With SevenNet-0 (machine-learned potential), we obtain for MgSn3Ge2Si2N8 (P1) (remark: doubtful: the cell and its end members may not have kept one structure) an energy of mixing from Mg2GeSiN4 and Sn2GeSiN4 in the Pc structure of 47.33 meV/atom.

With PBE, we obtain for Mg3SnGe2Si2N8 (P1) (remark: doubtful: the cell and its end members may not have kept one structure) an energy of mixing from Mg2GeSiN4 and Sn2GeSiN4 in the Pc structure of 91.21 meV/atom.